Simulation summary

intermetallic Ba5SrIn3 (P63/mcm, hexagonal)
functional: r²SCAN
Drude plasma frequency: 2.28 eV
vF,rms: 2.74 ×10⁵ m/s
ρλ: 27.7 ×10⁻¹⁶ Ω m²
ωp,min: 2.01 eV
plasma frequency along the direction where it is highest: 2.74 eV
ρλ along the most favorable axis: 19.8 ×10⁻¹⁶ Ω m²

intermetallic Y2MgNi4Sn3 (P-4m2, tetragonal)
functional: r²SCAN
Drude plasma frequency: 3.95 eV
vF,rms: 4.37 ×10⁵ m/s
ρλ: 14.4 ×10⁻¹⁶ Ω m²
ωp,min: 3.30 eV
plasma frequency along the direction where it is highest: 4.24 eV
ρλ along the most favorable axis: 12.2 ×10⁻¹⁶ Ω m²

Sc5Pt4Ge6 (scandium platinum germanide) (Immm, orthorhombic)
functional: r²SCAN
Drude plasma frequency: 2.19 eV
vF,rms: 3.46 ×10⁵ m/s
ρλ: 40.0 ×10⁻¹⁶ Ω m²
ωp,min: 1.60 eV
plasma frequency along the direction where it is highest: 2.82 eV
ρλ along the most favorable axis: 28.2 ×10⁻¹⁶ Ω m²

intermetallic Y2InGa2 (P4/mbm, tetragonal)
functional: r²SCAN
Drude plasma frequency: 3.42 eV
vF,rms: 4.20 ×10⁵ m/s
ρλ: 19.2 ×10⁻¹⁶ Ω m²
ωp,min: 3.37 eV
plasma frequency along the direction where it is highest: 3.44 eV
ρλ along the most favorable axis: 18.9 ×10⁻¹⁶ Ω m²

AuGaSb (gold gallium antimonide) (P-1, triclinic)
functional: r²SCAN
Drude plasma frequency: 5.67 eV
vF,rms: 9.55 ×10⁵ m/s
ρλ: 15.4 ×10⁻¹⁶ Ω m²
ωp,min: 3.82 eV
plasma frequency along the direction where it is highest: 6.62 eV
ρλ along the most favorable axis: 11.7 ×10⁻¹⁶ Ω m²

intermetallic Sr2Zn4In3Ga (P-4m2, tetragonal)
functional: r²SCAN
Drude plasma frequency: 5.77 eV
vF,rms: 9.04 ×10⁵ m/s
ρλ: 13.8 ×10⁻¹⁶ Ω m²
ωp,min: 5.39 eV
plasma frequency along the direction where it is highest: 5.95 eV
ρλ along the most favorable axis: 12.7 ×10⁻¹⁶ Ω m²

Sc2Cu3Ga (Fmmm)
functional: r²SCAN
Drude plasma frequency: 4.36 eV
vF,rms: 4.32 ×10⁵ m/s
ρλ: 12.3 ×10⁻¹⁶ Ω m²
ωp,min: 3.81 eV
plasma frequency along the direction where it is highest: 5.23 eV
ρλ along the most favorable axis: 8.91 ×10⁻¹⁶ Ω m²

La4Cu2Ag5 (P2/m)
functional: r²SCAN
Drude plasma frequency: 3.36 eV
vF,rms: 3.84 ×10⁵ m/s
ρλ: 17.6 ×10⁻¹⁶ Ω m²
ωp,min: 3.08 eV
plasma frequency along the direction where it is highest: 3.70 eV
ρλ along the most favorable axis: 15.5 ×10⁻¹⁶ Ω m²

LaAu5Ga3 (Cmcm)
functional: r²SCAN
Drude plasma frequency: 3.97 eV
vF,rms: 6.25 ×10⁵ m/s
ρλ: 20.8 ×10⁻¹⁶ Ω m²
ωp,min: 3.41 eV
plasma frequency along the direction where it is highest: 4.89 eV
ρλ along the most favorable axis: 13.8 ×10⁻¹⁶ Ω m²

Ga2BiAs (gallium bismuth arsenide) (R3m, rhombohedral)
functional: r²SCAN+rVV10
Drude plasma frequency: 1.06 eV
vF,rms: 4.34 ×10⁵ m/s
ρλ: 205 ×10⁻¹⁶ Ω m²
ωp,min: 0.45 eV
plasma frequency along the direction where it is highest: 1.26 eV
ρλ along the most favorable axis: 149 ×10⁻¹⁶ Ω m²

MnIBr2 (Cm)
functional: r²SCAN+U+rVV10
Drude plasma frequency: 1.34 eV
vF,rms: 1.90 ×10⁵ m/s
ρλ: 57.7 ×10⁻¹⁶ Ω m²
ωp,min: 0.66 eV
plasma frequency along the direction where it is highest: 1.64 eV
ρλ along the most favorable axis: 39.7 ×10⁻¹⁶ Ω m²

Ta6NbRu3 (P21/m)
functional: r²SCAN
Drude plasma frequency: 3.91 eV
vF,rms: 4.48 ×10⁵ m/s
ρλ: 15.7 ×10⁻¹⁶ Ω m²
ωp,min: 3.66 eV
plasma frequency along the direction where it is highest: 4.27 eV
ρλ along the most favorable axis: 13.4 ×10⁻¹⁶ Ω m²